DFT results

When the reaction Ni(CO)4* → Ni(CO)3* + CO* on Al/Ni-terminated NiAl(110) precovered with 5.3 CH3 per nm² (lateral cell area: 0.94 nm²) is calculated with RPBE//rev-vdW-DF2 (remark: the layer rearranges into a lower form than its reference; counts from the reactant's rearranged layer; the top may be too high, as its layer is in a higher form than the reactant's; the reactant is unbound in this method, so this means little), the reaction barrier measured from the adsorbed reactant is 1.33 eV.
We ran r²SCAN+rVV10//rev-vdW-DF2 on the reaction Mo(EtCp)2* → Mo(cyclo[C(CH2CH2)CHCHCHCH])(EtCp)* + H* on Mo(110) (remark: the same calculation in rev-vdW-DF2 missed its lab check) and found that its reaction barrier measured from the adsorbed reactant is 0.80 eV.
We ran optB88-vdW//rev-vdW-DF2 on the reaction CH2CC* → CHCC* + H* on Si-terminated PtSi(011) (axes b < a < c) (remark: the same calculation in rev-vdW-DF2 missed its lab check; the barrier may be too low, as DFT didn't follow the whole path) and found that its reaction barrier measured from the adsorbed reactant is 1.77 eV.
We ran RPBE//rev-vdW-DF2 on the elementary step *BOC(CH3)(CHC(CH3)(O)) → *acac + *B over Ru(10-11) (acac: acetylacetonate) (remark: the barrier may be too low, as DFT didn't follow the whole path) and found that its reaction barrier measured from the adsorbed reactant is 1.10 eV.
We ran optB88-vdW//rev-vdW-DF2 on the reaction CH3C* → CH3* + C* on Sc/Si-terminated ScSi(010) (axes c < a < b) (remark: the same calculation in rev-vdW-DF2 missed its lab check) and found that its reaction barrier measured from the adsorbed reactant is 1.43 eV.
When HN(CH3)2* dissociation into N(CH3)2* and H* on the Si-terminated C49-TiSi2(021) surface (a < c < b) is calculated with optB88-vdW//rev-vdW-DF2 (remark: the same calculation in rev-vdW-DF2 missed its lab check), the reaction barrier measured from the adsorbed reactant is 0.98 eV and the transition-state level on the energy profile, with the gas-phase reactant as zero is -0.17 eV.
When AlBrCl3_ad → AlBrCl2_ad + Cl_ad on Al-terminated γ-TiAl (110) is calculated with r²SCAN+rVV10//rev-vdW-DF2 (remark: the same calculation in rev-vdW-DF2 missed its lab check; DFT didn't follow the whole path; the slab's lower magnetic state isn't used), the reaction barrier measured from the adsorbed reactant is 1.10 eV.
When the conversion of adsorbed Mo(NH)I2 to adsorbed Mo(HI)NI on Mo/N-terminated β-Mo2N(001) is calculated with optB88-vdW//rev-vdW-DF2 (remark: the same calculation in rev-vdW-DF2 missed its lab check; the program warned about an electronic state; only an estimate, as no saddle converged; a reactant or product has no intact minimum), the reaction barrier measured from the adsorbed reactant is 2.52 eV.
When SiH2Cl* → SiHCl* + H* on the Ni/Si-terminated NiSi(010) surface (lattice parameters b < a < c) is calculated with rev-vdW-DF2 (remark: this method missed its lab check; the barrier may be too low, as DFT didn't follow the whole path), the reaction barrier measured from the adsorbed reactant is 0.26 eV.
When the reaction cyclo[CCH2CH2CHCHCH2CH2CH]* → cyclo[CCH2CH2CCHCH2CH2CH]* + H* on Ir(211) is calculated with r²SCAN+rVV10//rev-vdW-DF2 (remark: the same calculation in rev-vdW-DF2 missed its lab check), the reaction barrier measured from the adsorbed reactant is 0.33 eV.
We ran rev-vdW-DF2 on CCCHCHO* → CHCHCC* + O* on Cu(111) (remark: this method missed its lab check) and found that its reaction barrier measured from the adsorbed reactant is 1.76 eV.
We ran rev-vdW-DF2 on AlH2(Me-amd)* → AlH2* + Me-amd* on IrAl(110) (Al/Ir termination) (Me-amd: N,N'-dimethylacetamidinate) (remark: this method missed its lab check; a bond is so stretched that an adsorbate may be little more than its pieces; the barrier may be far too high, as the path may not begin at the reactant's lowest pose; DFT didn't follow the whole path) and found that its reaction barrier measured from the adsorbed reactant is 1.76 eV.
We ran r²SCAN+rVV10//rev-vdW-DF2 on the reaction CH2N(C)CHC* → CH2NC* + CHC* on Ni-terminated δ-Ni2Si(100) (axes b < a < c) (remark: the same calculation in rev-vdW-DF2 missed its lab check) and found that its reaction barrier measured from the adsorbed reactant is 0.60 eV.
When SiClCH3* → SiCH3* + Cl* on Ni(111) is calculated with optB88-vdW//rev-vdW-DF2 (remark: the same calculation in rev-vdW-DF2 missed its lab check), the reaction barrier measured from the adsorbed reactant is 0.11 eV.
When *CHNH → *HCN + *H on Mo5Si3(110) (Si-terminated) is calculated with r²SCAN+rVV10//rev-vdW-DF2 (remark: the same calculation in rev-vdW-DF2 missed its lab check), the reaction barrier measured from the adsorbed reactant is 1.43 eV.
When the reaction Rh(MeCp)(chd)* → Rh(cyclo[CH2CHCHCHCHCH])(MeCp)* + H* on Rh(111) (chd: 1,3-cyclohexadiene) is calculated with optB88-vdW//rev-vdW-DF2 (remark: the same calculation in rev-vdW-DF2 missed its lab check), the reaction barrier measured from the adsorbed reactant is 0.74 eV and the transition-state level on the energy profile, with the gas-phase reactant as zero is -0.63 eV.